DFT results

- Cu3Ag3Al2 intermetallic (space group Pmm2, No. 25), (1,1) superlattice: r2SCAN meta-GGA theoretical density 8.158 g/cm^3, mean NN distance 2.654 Å, lattice parameter a 4.361 Å, unit cell dimension b 5.531 Å, c-axis length 4.796 Å, Cu–neighbour distance averaged over the 12 closest atoms 2.730 Å
- Hg2Cd2SeTe3 (space group P3m1, No. 156), (4,4) superlattice: r2SCAN meta-GGA theoretical density 6.662 g/cm^3, mean NN distance 2.777 Å, lattice parameter a 4.572 Å, c-axis length 29.95 Å, Cd–neighbour distance averaged over the 4 closest atoms 2.801 Å, Hg–neighbour distance averaged over the 4 closest atoms 2.807 Å
- IrGaSi (space group P2/m), 1 + 1 superlattice: r2SCAN meta-GGA theoretical density 10.69 g/cm^3, mean NN distance 2.471 Å, lattice parameter a 7.492 Å, unit cell dimension b 3.072 Å, c-axis length 8.487 Å, conventional unit cell angle β 112.7 deg
- In2BPBi2 (space group I-4m2, No. 119): r2SCAN meta-GGA theoretical density 6.818 g/cm^3, mean NN distance 2.525 Å, lattice parameter a 4.216 Å, c-axis length 18.90 Å, B–neighbour distance averaged over the 4 closest atoms 2.476 Å
- NbNa2Cl2Br4 (space group C2/m, No. 12): r2SCAN meta-GGA theoretical density 3.391 g/cm^3, mean NN distance 2.564 Å, lattice parameter a 11.80 Å, unit cell dimension b 7.394 Å, c-axis length 6.957 Å, conventional unit cell angle β 121.4 deg
- BST50 (space group Pmm2, No. 25), (1,1) superlattice: DFT (PBEsol) theoretical density 5.649 g/cm^3, mean NN distance 2.068 Å, lattice parameter a 3.922 Å, unit cell dimension b 5.583 Å, c-axis length 5.594 Å, Ba–neighbour distance averaged over the 12 closest atoms 2.801 Å
- scandium nitride (space group P42/mnm, No. 136): HSE06 hybrid DFT theoretical density 3.301 g/cm^3, mean NN distance 2.092 Å, lattice parameter a 5.766 Å, c-axis length 3.569 Å, Sc–neighbour distance averaged over the 4 closest atoms 2.102 Å [lab value: ScN (B1, Fm-3m): density 4.21 g/cm³]
- Hf2Ta2WRu intermetallic (space group P4/mmm, No. 123), (1,1) superlattice: r2SCAN meta-GGA theoretical density 15.60 g/cm^3, mean NN distance 2.786 Å, lattice parameter a 3.250 Å, c-axis length 10.11 Å, Ta–neighbour distance averaged over the 14 closest atoms 3.047 Å, Hf–neighbour distance averaged over the 14 closest atoms 3.056 Å
- lead hafnium zirconium oxide (Pb2HfZrO6) (space group Amm2, No. 38), (1,1) superlattice: r2SCAN meta-GGA theoretical density 8.975 g/cm^3, mean NN distance 2.097 Å, lattice parameter a 8.251 Å, unit cell dimension b 5.860 Å, c-axis length 5.970 Å, Hf–neighbour distance averaged over the 6 closest atoms 2.088 Å
- cadmium mercury tin selenide (CdHgSn2Se2) (space group Pmma, No. 51), (2,2) superlattice: r2SCAN meta-GGA theoretical density 7.280 g/cm^3, mean NN distance 2.844 Å, lattice parameter a 5.949 Å, unit cell dimension b 12.05 Å, c-axis length 9.014 Å, Hg–neighbour distance averaged over the 8 closest atoms 3.234 Å
- barium strontium gold phosphide (BaSrAu2P2) (space group I-4m2, No. 119), (1,1) superlattice: r2SCAN meta-GGA theoretical density 7.687 g/cm^3, mean NN distance 2.722 Å, lattice parameter a 4.408 Å, c-axis length 15.14 Å, Sr–neighbour distance averaged over the 12 closest atoms 3.301 Å, Ba–neighbour distance averaged over the 12 closest atoms 3.418 Å
- aluminum indium boride (AlInB4) (space group Pmmm, No. 47), (1,1) superlattice: DFT (PBEsol) theoretical density 5.115 g/cm^3, mean NN distance 2.014 Å, lattice parameter a 3.094 Å, unit cell dimension b 3.624 Å, c-axis length 5.358 Å, Al–neighbour distance averaged over the 12 closest atoms 2.528 Å
- La2Rh2Pd2BiSbAs2 (space group P4mm), 1 + 1 superlattice: r2SCAN meta-GGA theoretical density 9.232 g/cm^3, mean NN distance 2.708 Å, lattice parameter a 4.551 Å, c-axis length 10.22 Å, Sb–neighbour distance averaged over the 5 closest atoms 2.660 Å, Bi–neighbour distance averaged over the 5 closest atoms 2.756 Å
- TaWRh4Ni2 intermetallic (space group Cm, No. 8), (2,2) superlattice: r2SCAN meta-GGA theoretical density 13.73 g/cm^3, mean NN distance 2.613 Å, lattice parameter a 9.317 Å, unit cell dimension b 5.414 Å, c-axis length 8.574 Å, conventional unit cell angle β 90.00 deg
- Zn4SeTe3 (space group R3m, No. 160): DFT (PBEsol) theoretical density 5.655 g/cm^3, mean NN distance 2.556 Å, lattice parameter a 4.221 Å, c-axis length 41.29 Å, Zn–neighbour distance averaged over the 4 closest atoms 2.585 Å
- InAlNSb (space group P-4m2): r2SCAN meta-GGA theoretical density 5.728 g/cm^3, mean NN distance 2.238 Å, lattice parameter a 3.320 Å, c-axis length 14.60 Å, N–neighbour distance averaged over the 4 closest atoms 2.074 Å
- Re2S2TeSe (space group P-4m2, No. 115), (2,2) superlattice: r2SCAN meta-GGA theoretical density 8.742 g/cm^3, mean NN distance 2.456 Å, lattice parameter a 7.034 Å, c-axis length 9.876 Å, Te–neighbour distance averaged over the 3 closest atoms 2.798 Å, Se–neighbour distance averaged over the 3 closest atoms 2.653 Å
- Co2AlGaGe2 (space group P21/c), 2 + 2 superlattice: r2SCAN meta-GGA theoretical density 6.983 g/cm^3, mean NN distance 2.375 Å, lattice parameter a 7.907 Å, unit cell dimension b 5.583 Å, c-axis length 7.754 Å, conventional unit cell angle β 90.01 deg
- FeMoCoPt (space group P4/mmm), 2 + 2 superlattice: DFT (PBEsol) theoretical density 13.02 g/cm^3, mean NN distance 2.597 Å, lattice parameter a 3.724 Å, c-axis length 14.93 Å, Fe–neighbour distance averaged over the 12 closest atoms 2.596 Å, Mo–neighbour distance averaged over the 12 closest atoms 2.676 Å
- magnesium aluminum yttrium carbide (MgAlY6C2) (space group P4/mmm, No. 123), (1,1) superlattice: r2SCAN meta-GGA theoretical density 4.188 g/cm^3, mean NN distance 2.666 Å, lattice parameter a 4.923 Å, c-axis length 9.958 Å, Mg–neighbour distance averaged over the 12 closest atoms 3.539 Å, Al–neighbour distance averaged over the 12 closest atoms 3.450 Å
- Cs5KSb2 (space group P-6m2): r2SCAN meta-GGA theoretical density 3.653 g/cm^3, mean NN distance 3.836 Å, lattice parameter a 6.469 Å, c-axis length 11.88 Å, Sb–neighbour distance averaged over the 11 closest atoms 4.043 Å
- magnesium cadmium telluride (MgCdTe2) (space group P-6m2, No. 187), (2,2) superlattice: r2SCAN meta-GGA theoretical density 5.928 g/cm^3, mean NN distance 3.006 Å, lattice parameter a 4.267 Å, c-axis length 13.93 Å, Mg–neighbour distance averaged over the 6 closest atoms 2.992 Å, Cd–neighbour distance averaged over the 6 closest atoms 3.041 Å
- TaPdPtNi intermetallic (space group P4/mmm, No. 123), (2,2) superlattice: r2SCAN meta-GGA theoretical density 15.61 g/cm^3, mean NN distance 2.711 Å, lattice parameter a 3.834 Å, c-axis length 15.67 Å, Pt–neighbour distance averaged over the 12 closest atoms 2.730 Å, Pd–neighbour distance averaged over the 12 closest atoms 2.731 Å
- CoSnPb intermetallic (space group P4/mbm, No. 127), (1,1) superlattice: r2SCAN meta-GGA theoretical density 10.97 g/cm^3, mean NN distance 2.719 Å, lattice parameter a 6.451 Å, c-axis length 5.598 Å, Sn–neighbour distance averaged over the 15 closest atoms 3.208 Å, Pb–neighbour distance averaged over the 15 closest atoms 3.230 Å